TiGe₂TaO₆ in Fm-3m was studied in DFT (PBEsol), where its atomic volume equals 12.0 Å^3/atom.